Relaxed structures from a DFT study of the reaction O-Ti(OiPr)3* + H2O → O-Ti(OH)(OiPr)2* + iPrOH (co-reactant's ligand exchange; following O-H* + Ti(OiPr)4 → O-Ti(OiPr)3* + iPrOH; the grafted Ti is bonded to two O and one OH of the surface) on hydroxylated monoclinic ZrO2(001), with 7.5 bridging OH per nm²

They can include metastable forms, forms that only their symmetry keeps from distorting, and reference structures, such as a clean host or a free molecule. Many lattices were held, and may come from another functional. Learned potentials proposed many of the starting structures, and made any amorphous part.

A slab (9 C, 36 H, 75 O, 1 Ti and 32 Zr atoms), relaxed in r2SCAN+rVV10 with the first 36 atoms held:
153
Lattice="10.2553 0 0 0 10.4642 0 0 0 27.5" pbc="T T F"
H 3.344 1.965 6.001
H 8.471 1.965 6.001
H 3.344 7.197 6
H 8.47 7.197 6.002
O 3.894 1.322 6.456
O 9.021 1.323 6.457
O 3.893 6.554 6.456
O 9.021 6.554 6.457
H 0.603 0.282 6.557
H 5.73 0.278 6.562
H 0.602 5.511 6.561
H 5.73 5.51 6.561
O 4.349 3.903 6.783
O 9.478 3.904 6.783
O 4.349 9.136 6.783
O 9.477 9.136 6.783
O 1.222 0.825 7.076
O 6.349 0.824 7.077
O 1.222 6.057 7.077
O 6.349 6.056 7.077
Zr 3.026 5.014 7.702
Zr 8.153 5.014 7.702
Zr 3.026 10.246 7.702
Zr 8.154 10.246 7.702
Zr 5.121 2.435 7.93
Zr 10.249 2.435 7.93
Zr 5.122 7.667 7.93
Zr 10.249 7.667 7.93
O 1.74 3.493 8.247
O 6.868 3.492 8.246
O 1.74 8.725 8.247
O 6.868 8.724 8.246
O 3.649 1.244 9.036
O 8.777 1.244 9.037
O 3.649 6.476 9.036
O 8.777 6.476 9.037
O 4.075 3.926 9.341
O 9.196 3.926 9.342
O 4.072 9.157 9.333
O 9.199 9.156 9.335
O 0.86 1.646 9.846
O 5.989 1.642 9.842
O 0.857 6.878 9.847
O 5.99 6.871 9.85
Zr 2.503 2.799 10.239
Zr 7.623 2.806 10.244
Zr 2.501 8.029 10.234
Zr 7.631 8.031 10.239
Zr 4.761 0.223 10.67
Zr 9.889 0.222 10.673
Zr 4.774 5.451 10.687
Zr 9.89 5.454 10.675
O 1.331 4.301 10.976
O 6.45 4.284 11.014
O 1.319 9.518 10.983
O 6.441 9.513 10.992
O 3.193 1.336 11.623
O 8.313 1.342 11.632
O 3.194 6.569 11.631
O 8.318 6.568 11.636
O 3.669 3.875 11.929
O 8.795 3.884 11.933
O 3.661 9.112 11.91
O 8.787 9.109 11.913
O 0.39 0.909 12.563
O 5.535 0.927 12.561
O 0.405 6.145 12.569
O 5.529 6.15 12.594
Zr 2.094 4.985 12.868
Zr 7.247 5.001 12.919
Zr 2.093 10.23 12.865
Zr 7.224 10.222 12.871
Zr 4.369 2.42 13.315
Zr 9.459 2.42 13.307
Zr 9.465 7.643 13.311
Zr 4.34 7.664 13.297
O 0.924 3.485 13.62
O 6.029 3.553 13.707
O 0.887 8.779 13.681
O 5.998 8.784 13.686
O 2.792 1.285 14.21
O 7.887 1.297 14.229
O 2.762 6.526 14.225
O 7.905 6.539 14.244
O 3.235 3.973 14.521
O 3.208 9.212 14.492
O 8.335 9.218 14.488
O 8.379 3.993 14.551
O 10.212 1.716 15.289
O 5.093 1.762 15.333
O 5.021 7.025 15.34
O 10.186 7.041 15.295
Zr 1.674 2.773 15.566
Zr 6.876 2.792 15.631
Zr 1.699 8.009 15.579
Zr 6.84 7.998 15.605
Zr 3.818 0.222 15.846
Zr 8.925 0.206 15.849
Zr 3.83 5.447 15.815
Zr 9.001 5.475 16.003
O 0.597 4.398 16.254
O 5.623 4.438 16.417
O 0.528 9.66 16.405
O 5.641 9.659 16.444
O 2.486 1.324 16.783
O 7.573 1.272 16.79
H 6.259 5.104 16.783
O 2.364 6.43 16.788
O 7.422 6.477 16.757
H 1.158 10.27 16.838
H 6.271 10.28 16.868
O 2.927 3.923 17.146
O 8.092 3.851 17.125
O 2.967 9.07 17.057
O 8.126 9.067 17.06
H 8.758 8.445 17.436
H 3.588 8.461 17.47
H 8.681 3.259 17.608
H 3.399 3.258 17.66
Ti 1.314 5.002 18.002
O 9.954 6.08 17.998
H 4.127 6.343 18.413
H 0.355 0.906 18.544
H 8.308 7.007 18.748
O 0.667 3.533 18.846
H 0.081 8.542 18.869
C 9.274 6.662 19.133
H 9.109 1.634 19.177
H 2.59 1.69 19.322
O 2.447 5.6 19.325
C 10.137 1.355 19.425
C 3.74 6.135 19.434
H 4.727 4.208 19.52
C 10.084 7.831 19.663
H 3.019 8.162 19.67
H 8.479 4.761 19.778
C 0.7 2.558 19.865
C 4.685 5.14 20.089
H 5.698 5.552 20.13
H 0.763 7.475 20.105
H 10.105 0.596 20.211
C 2.135 2.179 20.19
C 9.009 5.618 20.202
C 3.69 7.462 20.175
H 4.687 7.909 20.229
H 9.513 8.363 20.43
H 2.71 3.07 20.453
H 9.945 5.272 20.65
H 0.231 3.004 20.758
H 2.164 1.483 21.033
H 8.391 6.055 20.993
H 4.354 4.915 21.107
H 3.322 7.306 21.194

A slab (9 C, 36 H, 75 O, 1 Ti and 32 Zr atoms), relaxed in r2SCAN+rVV10 with the first 36 atoms held:
153
Lattice="10.2553 0 0 0 10.4642 0 0 0 27.5" pbc="T T F"
H 3.344 1.965 6.001
H 8.471 1.965 6.001
H 3.344 7.197 6
H 8.47 7.197 6.002
O 3.894 1.322 6.456
O 9.021 1.323 6.457
O 3.893 6.554 6.456
O 9.021 6.554 6.457
H 0.603 0.282 6.557
H 5.73 0.278 6.562
H 0.602 5.511 6.561
H 5.73 5.51 6.561
O 4.349 3.903 6.783
O 9.478 3.904 6.783
O 4.349 9.136 6.783
O 9.477 9.136 6.783
O 1.222 0.825 7.076
O 6.349 0.824 7.077
O 1.222 6.057 7.077
O 6.349 6.056 7.077
Zr 3.026 5.014 7.702
Zr 8.153 5.014 7.702
Zr 3.026 10.246 7.702
Zr 8.154 10.246 7.702
Zr 5.121 2.435 7.93
Zr 10.249 2.435 7.93
Zr 5.122 7.667 7.93
Zr 10.249 7.667 7.93
O 1.74 3.493 8.247
O 6.868 3.492 8.246
O 1.74 8.725 8.247
O 6.868 8.724 8.246
O 3.649 1.244 9.036
O 8.777 1.244 9.037
O 3.649 6.476 9.036
O 8.777 6.476 9.037
O 4.075 3.927 9.341
O 9.197 3.927 9.34
O 4.071 9.157 9.334
O 9.199 9.156 9.334
O 0.859 1.648 9.847
O 5.988 1.644 9.844
O 0.856 6.88 9.848
O 5.987 6.874 9.851
Zr 2.502 2.801 10.24
Zr 7.623 2.807 10.243
Zr 2.501 8.03 10.235
Zr 7.63 8.032 10.239
Zr 4.76 0.223 10.67
Zr 9.889 0.222 10.672
Zr 4.772 5.452 10.687
Zr 9.889 5.455 10.675
O 1.332 4.305 10.975
O 6.451 4.288 11.008
O 1.319 9.519 10.983
O 6.442 9.515 10.989
O 3.192 1.338 11.624
O 8.312 1.342 11.631
O 3.192 6.571 11.636
O 8.318 6.568 11.634
O 3.67 3.877 11.93
O 8.796 3.883 11.928
O 3.662 9.112 11.912
O 8.787 9.109 11.912
O 0.388 0.905 12.563
O 5.533 0.924 12.561
O 0.403 6.143 12.573
O 5.527 6.148 12.596
Zr 2.093 4.985 12.87
Zr 7.248 5.001 12.913
Zr 2.095 10.231 12.867
Zr 7.224 10.222 12.869
Zr 4.369 2.42 13.314
Zr 9.461 2.419 13.303
Zr 9.47 7.648 13.311
Zr 4.338 7.663 13.3
O 0.93 3.476 13.611
O 6.035 3.545 13.695
O 0.89 8.78 13.683
O 5.997 8.782 13.682
O 2.791 1.284 14.211
O 7.889 1.297 14.227
O 2.757 6.525 14.235
O 7.909 6.54 14.24
O 3.237 3.972 14.525
O 8.38 3.992 14.54
O 3.209 9.211 14.498
O 8.335 9.22 14.485
O 10.211 1.721 15.29
O 5.097 1.76 15.329
O 5.018 7.028 15.341
O 10.184 7.057 15.304
Zr 1.671 2.776 15.568
Zr 6.881 2.786 15.622
Zr 1.703 8.012 15.59
Zr 6.84 7.999 15.6
Zr 3.821 0.225 15.845
Zr 8.928 0.204 15.849
Zr 3.83 5.449 15.821
Zr 8.997 5.476 15.987
O 0.605 4.426 16.219
O 5.631 4.438 16.391
O 0.533 9.669 16.411
O 5.642 9.658 16.443
O 7.413 6.473 16.746
O 2.491 1.333 16.782
O 7.578 1.268 16.789
H 6.265 5.107 16.756
O 2.384 6.447 16.815
H 1.161 10.287 16.836
H 6.273 10.279 16.864
O 8.101 3.846 17.11
O 2.969 9.082 17.069
O 8.127 9.062 17.056
O 2.934 3.939 17.16
H 8.754 8.436 17.433
H 3.599 8.467 17.459
H 8.692 3.262 17.6
H 3.395 3.261 17.668
Ti 1.301 4.991 17.99
O 9.927 6.048 17.987
H 4.61 6.434 18.241
H 0.459 0.777 18.695
O 0.685 3.442 18.74
H 8.264 6.943 18.731
H 0.031 8.507 18.852
C 9.236 6.618 19.12
H 2.704 1.695 19.237
H 9.233 1.543 19.324
C 4.575 6.221 19.315
O 2.231 5.642 19.411
H 4.837 5.17 19.468
C 0.02 1.302 19.551
H 2.913 7.553 19.595
C 10.01 7.813 19.652
C 0.827 2.56 19.835
H 8.466 4.709 19.763
H 5.346 6.843 19.78
C 3.204 6.534 19.901
C 2.294 2.245 20.09
H 0.672 7.486 20.146
H 2.858 3.169 20.243
C 8.992 5.567 20.187
H 0.039 0.622 20.407
H 9.398 8.358 20.377
H 9.937 5.229 20.62
H 0.409 3.064 20.722
H 2.4 1.623 20.984
H 8.378 5.993 20.987
C 3.22 6.455 21.421
H 3.53 5.456 21.741
H 2.224 6.649 21.824
H 3.915 7.188 21.84

A slab (9 C, 36 H, 75 O, 1 Ti and 32 Zr atoms), relaxed in r2SCAN+rVV10 with the first 36 atoms held:
153
Lattice="10.2553 0 0 0 10.4642 0 0 0 27.5" pbc="T T F"
H 3.344 1.965 6.001
H 8.471 1.965 6.001
H 3.344 7.197 6
H 8.47 7.197 6.002
O 3.894 1.322 6.456
O 9.021 1.323 6.457
O 3.893 6.554 6.456
O 9.021 6.554 6.457
H 0.603 0.282 6.557
H 5.73 0.278 6.562
H 0.602 5.511 6.561
H 5.73 5.51 6.561
O 4.349 3.903 6.783
O 9.478 3.904 6.783
O 4.349 9.136 6.783
O 9.477 9.136 6.783
O 1.222 0.825 7.076
O 6.349 0.824 7.077
O 1.222 6.057 7.077
O 6.349 6.056 7.077
Zr 3.026 5.014 7.702
Zr 8.153 5.014 7.702
Zr 3.026 10.246 7.702
Zr 8.154 10.246 7.702
Zr 5.121 2.435 7.93
Zr 10.249 2.435 7.93
Zr 5.122 7.667 7.93
Zr 10.249 7.667 7.93
O 1.74 3.493 8.247
O 6.868 3.492 8.246
O 1.74 8.725 8.247
O 6.868 8.724 8.246
O 3.649 1.244 9.036
O 8.777 1.244 9.037
O 3.649 6.476 9.036
O 8.777 6.476 9.037
O 4.074 3.926 9.342
O 9.197 3.926 9.341
O 4.071 9.157 9.334
O 9.199 9.156 9.334
O 0.86 1.647 9.847
O 5.988 1.644 9.844
O 0.856 6.878 9.847
O 5.987 6.874 9.852
Zr 2.502 2.801 10.24
Zr 7.623 2.807 10.243
Zr 2.501 8.029 10.235
Zr 7.631 8.031 10.239
Zr 4.76 0.223 10.67
Zr 9.889 0.221 10.673
Zr 4.773 5.451 10.688
Zr 9.889 5.455 10.675
O 1.331 4.303 10.977
O 6.451 4.288 11.008
O 1.318 9.518 10.983
O 6.442 9.516 10.988
O 3.191 1.337 11.625
O 8.312 1.342 11.631
O 3.192 6.57 11.635
O 8.317 6.568 11.635
O 3.668 3.877 11.931
O 8.795 3.884 11.93
O 3.66 9.112 11.912
O 8.786 9.109 11.912
O 0.388 0.907 12.563
O 5.532 0.924 12.561
O 0.404 6.144 12.572
O 5.526 6.147 12.596
Zr 2.093 4.986 12.87
Zr 7.246 5.001 12.916
Zr 2.093 10.231 12.867
Zr 7.222 10.222 12.868
Zr 4.365 2.418 13.316
Zr 9.46 2.421 13.304
Zr 9.465 7.645 13.312
Zr 4.336 7.664 13.3
O 0.926 3.483 13.617
O 6.032 3.544 13.694
O 0.887 8.779 13.682
O 5.997 8.78 13.679
O 2.786 1.285 14.213
O 7.888 1.296 14.225
O 2.756 6.524 14.234
O 7.905 6.539 14.24
O 3.235 3.972 14.528
O 8.378 3.992 14.545
O 3.208 9.212 14.496
O 8.333 9.218 14.484
O 10.209 1.722 15.292
O 5.093 1.761 15.328
O 5.015 7.029 15.34
O 10.182 7.051 15.304
Zr 1.665 2.787 15.573
Zr 6.877 2.788 15.621
Zr 1.699 8.011 15.583
Zr 6.837 7.999 15.6
Zr 3.81 0.232 15.848
Zr 8.922 0.206 15.845
Zr 3.829 5.449 15.821
Zr 8.999 5.473 15.998
O 0.6 4.424 16.237
O 5.628 4.439 16.389
O 0.528 9.664 16.404
O 5.631 9.658 16.439
O 7.414 6.477 16.748
O 7.573 1.27 16.785
O 2.496 1.353 16.792
H 6.262 5.103 16.762
O 2.378 6.447 16.812
H 1.152 10.263 16.86
H 6.264 10.277 16.861
O 8.089 3.845 17.114
O 2.959 9.084 17.066
O 8.115 9.069 17.054
O 2.936 3.949 17.173
H 8.737 8.447 17.444
H 3.598 8.474 17.449
H 3.404 3.254 17.65
H 8.65 3.252 17.627
Ti 1.317 5.018 18.009
O 9.924 6.042 18.003
H 4.638 6.475 18.197
H 0.154 0.972 18.37
H 8.268 6.974 18.713
H 0.053 8.532 18.738
O 0.75 3.484 18.809
C 9.242 6.669 19.112
H 2.123 2.064 19.328
C 4.59 6.36 19.286
C 0.142 1.268 19.423
O 2.265 5.706 19.407
H 2.879 7.652 19.433
H 4.883 5.336 19.535
C 1.124 2.406 19.641
C 10.022 7.888 19.577
H 9.381 1.578 19.686
H 5.334 7.047 19.702
C 3.201 6.673 19.825
H 8.473 4.799 19.858
H 0.413 0.393 20.02
H 0.68 7.585 20.092
C 9.004 5.677 20.233
H 9.411 8.479 20.266
H 9.951 5.356 20.674
H 8.397 6.146 21.014
C 1.173 2.856 21.092
H 1.819 3.732 21.195
C 3.206 6.724 21.347
H 0.171 3.121 21.441
H 1.56 2.055 21.727
H 2.197 6.895 21.73
H 3.855 7.528 21.705
H 3.571 5.776 21.753

A slab (9 C, 36 H, 75 O, 1 Ti and 32 Zr atoms), relaxed in r2SCAN+rVV10 with the first 36 atoms held:
153
Lattice="10.2553 0 0 0 10.4642 0 0 0 27.5" pbc="T T F"
H 3.344 1.965 6.001
H 8.471 1.965 6.001
H 3.344 7.197 6
H 8.47 7.197 6.002
O 3.894 1.322 6.456
O 9.021 1.323 6.457
O 3.894 6.554 6.456
O 9.021 6.554 6.456
H 0.603 0.282 6.557
H 5.73 0.278 6.562
H 0.602 5.511 6.561
H 5.73 5.51 6.561
O 4.349 3.903 6.783
O 9.478 3.904 6.783
O 4.349 9.136 6.783
O 9.477 9.136 6.783
O 1.222 0.825 7.076
O 6.349 0.824 7.078
O 1.222 6.057 7.077
O 6.349 6.056 7.077
Zr 3.026 5.014 7.702
Zr 8.153 5.014 7.702
Zr 3.026 10.246 7.702
Zr 8.154 10.246 7.702
Zr 5.121 2.435 7.93
Zr 10.249 2.435 7.93
Zr 5.122 7.667 7.93
Zr 10.249 7.667 7.93
O 1.74 3.493 8.247
O 6.868 3.492 8.246
O 1.74 8.725 8.247
O 6.868 8.724 8.246
O 3.649 1.244 9.036
O 8.777 1.244 9.037
O 3.649 6.476 9.036
O 8.777 6.476 9.036
O 4.075 3.926 9.341
O 9.196 3.926 9.342
O 4.072 9.157 9.334
O 9.198 9.156 9.335
O 0.86 1.646 9.846
O 5.988 1.643 9.843
O 0.857 6.878 9.847
O 5.989 6.872 9.851
Zr 2.503 2.799 10.24
Zr 7.623 2.805 10.244
Zr 2.501 8.029 10.234
Zr 7.63 8.031 10.24
Zr 4.761 0.223 10.67
Zr 9.888 0.222 10.674
Zr 4.773 5.45 10.688
Zr 9.889 5.454 10.675
O 1.33 4.301 10.977
O 6.45 4.284 11.014
O 1.318 9.517 10.984
O 6.441 9.513 10.992
O 3.193 1.336 11.623
O 8.313 1.342 11.633
O 3.194 6.569 11.632
O 8.318 6.568 11.636
O 3.67 3.876 11.93
O 8.795 3.884 11.934
O 3.661 9.112 11.91
O 8.787 9.109 11.914
O 0.39 0.909 12.563
O 5.535 0.926 12.561
O 0.405 6.145 12.569
O 5.529 6.149 12.594
Zr 2.093 4.985 12.869
Zr 7.249 5.001 12.919
Zr 2.093 10.231 12.866
Zr 7.224 10.222 12.872
Zr 4.371 2.421 13.316
Zr 9.46 2.42 13.308
Zr 9.466 7.644 13.312
Zr 4.34 7.664 13.297
O 0.924 3.485 13.621
O 6.031 3.553 13.708
O 0.886 8.78 13.684
O 5.997 8.783 13.684
O 2.793 1.285 14.21
O 7.887 1.297 14.23
O 2.761 6.526 14.227
O 7.907 6.538 14.244
O 3.236 3.972 14.522
O 3.208 9.212 14.492
O 8.334 9.217 14.489
O 8.381 3.992 14.553
O 10.213 1.714 15.29
O 5.094 1.763 15.334
O 5.022 7.026 15.34
O 10.189 7.041 15.298
Zr 1.675 2.773 15.568
Zr 6.878 2.791 15.633
Zr 1.701 8.009 15.582
Zr 6.842 7.997 15.605
Zr 3.82 0.222 15.845
Zr 3.832 5.447 15.816
Zr 8.927 0.203 15.851
Zr 9.005 5.472 16.004
O 0.602 4.398 16.256
O 5.626 4.44 16.416
O 0.532 9.662 16.409
O 5.643 9.659 16.441
O 2.488 1.324 16.783
O 7.579 1.273 16.792
H 6.263 5.107 16.78
O 2.371 6.431 16.792
O 7.425 6.477 16.757
H 1.163 10.277 16.834
H 6.273 10.279 16.865
O 8.093 3.85 17.126
O 2.97 9.07 17.058
O 8.125 9.066 17.06
O 2.936 3.925 17.15
H 8.743 8.443 17.455
H 3.593 8.461 17.467
H 8.679 3.256 17.609
H 3.407 3.255 17.659
Ti 1.322 4.997 18.008
O 9.954 6.062 18.002
H 4.111 6.393 18.461
H 0.376 0.878 18.567
O 0.697 3.516 18.846
H 8.299 6.963 18.76
H 0.054 8.532 18.857
C 9.275 6.638 19.14
H 9.142 1.626 19.203
H 2.627 1.679 19.295
O 2.43 5.617 19.338
C 10.17 1.341 19.446
C 3.706 6.189 19.475
H 4.736 4.287 19.6
C 10.066 7.825 19.658
H 2.942 8.205 19.671
H 8.515 4.731 19.81
C 0.744 2.544 19.868
H 0.749 7.487 20.104
H 10.137 0.591 20.241
C 2.184 2.162 20.171
C 4.655 5.22 20.164
C 9.04 5.597 20.219
H 5.655 5.656 20.235
C 3.606 7.52 20.204
H 4.593 7.985 20.287
H 2.762 3.051 20.432
H 9.486 8.357 20.418
H 9.989 5.266 20.652
H 0.292 2.994 20.767
H 2.226 1.46 21.009
H 8.432 6.031 21.018
H 4.297 4.99 21.172
H 3.209 7.364 21.212

A slab (9 C, 36 H, 75 O, 1 Ti and 32 Zr atoms), relaxed in r2SCAN+rVV10 with the first 36 atoms held:
153
Lattice="10.2553 0 0 0 10.4642 0 0 0 30" pbc="T T F"
H 3.344 1.965 6.001
H 8.471 1.965 6.001
H 3.344 7.197 6
H 8.47 7.197 6.002
O 3.894 1.322 6.456
O 9.021 1.323 6.457
O 3.893 6.554 6.456
O 9.021 6.554 6.457
H 0.603 0.282 6.557
H 5.73 0.278 6.562
H 0.602 5.511 6.561
H 5.73 5.51 6.561
O 4.349 3.903 6.783
O 9.478 3.904 6.783
O 4.349 9.136 6.783
O 9.477 9.136 6.783
O 1.222 0.825 7.076
O 6.349 0.824 7.077
O 1.222 6.057 7.077
O 6.349 6.056 7.077
Zr 3.026 5.014 7.702
Zr 8.153 5.014 7.702
Zr 3.026 10.246 7.702
Zr 8.154 10.246 7.702
Zr 5.121 2.435 7.93
Zr 10.249 2.435 7.93
Zr 5.122 7.667 7.93
Zr 10.249 7.667 7.93
O 1.74 3.493 8.247
O 6.868 3.492 8.246
O 1.74 8.725 8.247
O 6.868 8.724 8.246
O 3.649 1.244 9.036
O 8.777 1.244 9.037
O 3.649 6.476 9.036
O 8.777 6.476 9.037
O 4.075 3.925 9.341
O 9.197 3.925 9.34
O 4.071 9.157 9.335
O 9.198 9.155 9.334
O 0.86 1.646 9.847
O 5.989 1.642 9.843
O 0.857 6.877 9.847
O 5.988 6.872 9.851
Zr 2.503 2.8 10.241
Zr 7.623 2.804 10.243
Zr 2.501 8.029 10.236
Zr 7.63 8.03 10.241
Zr 4.761 0.222 10.67
Zr 9.89 0.22 10.672
Zr 4.772 5.45 10.686
Zr 9.891 5.454 10.673
O 1.332 4.301 10.977
O 6.451 4.286 11.007
O 1.319 9.515 10.985
O 6.442 9.512 10.991
O 3.193 1.335 11.624
O 8.313 1.338 11.631
O 3.192 6.568 11.636
O 8.319 6.565 11.634
O 3.67 3.875 11.931
O 8.796 3.879 11.927
O 3.662 9.11 11.914
O 8.788 9.106 11.914
O 0.39 0.903 12.562
O 5.534 0.921 12.561
O 0.405 6.14 12.573
O 5.528 6.145 12.596
Zr 2.093 4.981 12.873
Zr 7.25 4.998 12.911
Zr 2.094 10.228 12.87
Zr 7.224 10.218 12.872
Zr 4.37 2.418 13.315
Zr 9.463 2.416 13.303
Zr 9.471 7.644 13.312
Zr 4.338 7.659 13.3
O 0.932 3.472 13.613
O 6.036 3.541 13.694
O 0.889 8.778 13.689
O 5.997 8.778 13.684
O 2.793 1.279 14.213
O 7.891 1.291 14.227
O 2.758 6.52 14.237
O 7.911 6.534 14.24
O 3.239 3.966 14.527
O 8.382 3.986 14.54
O 3.209 9.205 14.5
O 8.334 9.213 14.487
O 10.214 1.712 15.289
O 5.099 1.753 15.329
O 5.02 7.022 15.342
O 10.186 7.048 15.306
Zr 1.674 2.769 15.569
Zr 6.883 2.778 15.62
Zr 1.703 8.005 15.593
Zr 6.841 7.992 15.602
Zr 3.822 0.218 15.847
Zr 8.93 0.195 15.85
Zr 3.832 5.442 15.821
Zr 8.999 5.467 15.989
O 0.608 4.415 16.223
O 5.633 4.43 16.391
O 0.534 9.662 16.418
O 5.643 9.652 16.445
O 7.416 6.465 16.747
O 2.494 1.326 16.784
O 7.58 1.26 16.788
H 6.267 5.098 16.759
O 2.387 6.439 16.818
H 1.163 10.28 16.842
H 6.275 10.271 16.867
O 8.102 3.837 17.109
O 2.972 9.074 17.071
O 8.126 9.055 17.057
O 2.937 3.93 17.162
H 8.749 8.428 17.44
H 3.601 8.458 17.46
H 8.689 3.251 17.602
H 3.398 3.249 17.666
Ti 1.305 4.979 17.994
O 9.93 6.033 17.989
H 4.633 6.398 18.258
H 0.445 0.772 18.706
O 0.688 3.433 18.749
H 8.268 6.926 18.735
H 0.031 8.5 18.822
C 9.245 6.611 19.12
H 9.221 1.54 19.337
H 2.694 1.682 19.254
C 4.584 6.201 19.335
O 2.237 5.632 19.412
H 4.839 5.151 19.506
C 0.008 1.298 19.562
H 2.925 7.544 19.579
C 10.018 7.814 19.632
C 0.819 2.553 19.847
H 8.49 4.704 19.794
H 5.352 6.826 19.8
C 3.208 6.527 19.9
C 2.284 2.23 20.108
H 0.685 7.497 20.123
C 9.014 5.572 20.203
H 2.851 3.152 20.264
H 0.028 0.619 20.419
H 9.41 8.366 20.356
H 9.965 5.245 20.633
H 0.4 3.06 20.731
H 2.384 1.605 21
H 8.404 6.004 21.002
C 3.211 6.467 21.419
H 3.519 5.472 21.754
H 2.211 6.665 21.813
H 3.904 7.204 21.836

A slab (9 C, 38 H, 76 O, 1 Ti and 32 Zr atoms), relaxed in r2SCAN+rVV10 with the first 36 atoms held:
156
Lattice="10.2553 0 0 0 10.4642 0 0 0 30" pbc="T T F"
H 3.344 1.965 6.001
H 8.471 1.965 6.001
H 3.344 7.197 6
H 8.47 7.197 6.002
O 3.894 1.322 6.456
O 9.021 1.323 6.457
O 3.893 6.554 6.456
O 9.021 6.554 6.457
H 0.603 0.282 6.557
H 5.73 0.278 6.562
H 0.602 5.511 6.561
H 5.73 5.51 6.561
O 4.349 3.903 6.783
O 9.478 3.904 6.783
O 4.349 9.136 6.783
O 9.477 9.136 6.783
O 1.222 0.825 7.076
O 6.349 0.824 7.077
O 1.222 6.057 7.077
O 6.349 6.056 7.077
Zr 3.026 5.014 7.702
Zr 8.153 5.014 7.702
Zr 3.026 10.246 7.702
Zr 8.154 10.246 7.702
Zr 5.121 2.435 7.93
Zr 10.249 2.435 7.93
Zr 5.122 7.667 7.93
Zr 10.249 7.667 7.93
O 1.74 3.493 8.247
O 6.868 3.492 8.246
O 1.74 8.725 8.247
O 6.868 8.724 8.246
O 3.649 1.244 9.036
O 8.777 1.244 9.037
O 3.649 6.476 9.036
O 8.777 6.476 9.037
O 4.074 3.924 9.34
O 9.195 3.922 9.34
O 4.073 9.157 9.338
O 9.195 9.152 9.341
O 0.867 1.634 9.833
O 5.991 1.639 9.846
O 0.864 6.868 9.83
O 5.989 6.871 9.851
Zr 2.503 2.793 10.237
Zr 7.622 2.808 10.246
Zr 2.5 8.025 10.233
Zr 7.624 8.036 10.248
Zr 4.772 0.219 10.678
Zr 9.889 0.223 10.668
Zr 4.772 5.449 10.683
Zr 9.886 5.46 10.668
O 1.321 4.29 10.972
O 6.445 4.282 11.013
O 1.311 9.505 10.988
O 6.444 9.509 11.013
O 3.2 1.332 11.627
O 8.312 1.34 11.641
O 3.199 6.57 11.624
O 8.312 6.57 11.64
O 3.661 3.873 11.927
O 8.788 3.889 11.93
O 3.661 9.112 11.92
O 8.788 9.116 11.937
O 0.412 0.934 12.524
O 0.419 6.176 12.53
O 5.542 0.921 12.574
O 5.531 6.151 12.591
Zr 2.087 4.992 12.848
Zr 7.245 5 12.918
Zr 2.081 10.219 12.866
Zr 7.246 10.228 12.911
Zr 4.358 2.406 13.31
Zr 9.451 2.402 13.299
Zr 9.453 7.634 13.322
Zr 4.36 7.667 13.298
O 0.888 3.539 13.632
O 6.01 3.551 13.697
O 0.876 8.778 13.691
O 6.017 8.786 13.702
O 2.769 1.275 14.213
O 2.785 6.512 14.209
O 7.888 6.545 14.249
O 7.887 1.308 14.257
O 3.218 3.966 14.52
O 3.208 9.203 14.503
O 8.361 3.992 14.552
O 8.363 9.236 14.559
O 10.249 1.67 15.183
O 10.236 6.908 15.229
O 5.046 1.761 15.333
O 5.017 7.034 15.349
Zr 1.655 2.799 15.532
Zr 1.709 7.955 15.537
Zr 6.842 2.78 15.612
Zr 6.839 8.034 15.628
Zr 3.843 5.437 15.808
Zr 3.761 0.226 15.859
Zr 8.957 0.258 15.982
Zr 8.975 5.459 16
O 0.529 4.306 16.356
O 5.617 4.443 16.402
O 0.459 9.44 16.391
O 5.576 9.671 16.449
O 7.491 1.278 16.8
O 2.447 1.368 16.81
H 6.255 5.098 16.78
O 2.368 6.403 16.789
O 7.428 6.493 16.759
H 6.211 10.308 16.844
O 8.032 3.846 17.122
O 2.892 9.075 17.082
O 8.043 9.102 17.131
O 2.927 3.946 17.166
H 0.952 9.697 17.183
H 3.522 8.485 17.51
H 8.674 8.47 17.491
H 0.944 1.1 17.581
H 3.357 3.212 17.621
H 8.539 3.219 17.645
O 10.246 1.059 17.875
Ti 1.316 5.015 18.022
O 9.932 6.047 18.015
H 4.604 6.575 18.241
H 10.164 1.914 18.346
H 8.285 7.015 18.699
H 0.06 8.537 18.867
O 0.785 3.506 19.01
C 9.235 6.667 19.119
C 4.598 6.316 19.305
H 4.874 5.262 19.406
O 2.257 5.729 19.402
H 2.5 1.545 19.554
H 2.938 7.622 19.706
C 10.029 7.843 19.661
H 8.375 4.801 19.765
H 5.374 6.924 19.78
H 3.332 3.091 19.851
C 3.238 6.585 19.936
C 2.564 2.407 20.225
C 8.912 5.65 20.196
H 0.682 7.499 20.159
C 1.221 3.116 20.313
H 9.42 8.396 20.383
H 0.074 1.279 20.466
H 9.822 5.288 20.682
H 9.44 2.744 20.938
H 1.352 4.032 20.908
C 0.158 2.247 20.968
H 8.277 6.113 20.958
H 2.879 2.06 21.214
C 3.279 6.405 21.447
H 3.59 5.384 21.691
H 2.29 6.576 21.879
H 3.984 7.104 21.902
H 0.416 2.065 22.015
